## Ba₂SrSn₃O₉ (space group P3̄m1)
MACE-MPA-0 (machine-learned potential) results
lowest Γ-point phonon frequency excluding acoustic modes (imaginary reported as negative): -91.78 cm^-1

## 4H-ZnS, (101̄0)-plane biaxial strain: -0.8%
DFT (LDA) results
me*: 0.17 m_e
expt.: unstrained ZnS (phase not stated): electron mass 0.28 m_e (at Γ)

## NaMgAlS3 (space group C2/c)
DFT-PBE results
computed VBM–CBM gap: 2.20 eV

## ordered Sn₀.₂₅Si₀.₇₅O₂ (space group C2)
DFT-PBE results
ΔEf: -2.26 eV atom⁻¹

## WTiCSi (space group R3m)
DFT-r2SCAN results
ΔEf: -0.35 eV atom⁻¹

## CuGaO₂ (space group Cmc2₁), (001)-plane biaxial strain: -0.75%
rev-vdW-DF2 results
longest O bond length in the first coordination shell: 2.159 Å
strain component in the direction normal to (001): 1.023 %

## TiWRh₂ (space group P4/mmm), (001)-plane biaxial strain: +1.6%
DFT-PBE results
mean atomic volume: 15.2 A^3/atom

## MoCo (space group R3̄m)
DFT-r2SCAN results
remark: not the ground state
electronic DOS in a window of about ±0.2 eV centered on the Fermi energy: 0.814 states/eV per atom
mean Fermi velocity ⟨vF⟩: 5.155 10⁵ m/s
DOS spin polarization near EF: -2.25 %
maximum spin magnetic moment on a single atom: 1.738 μB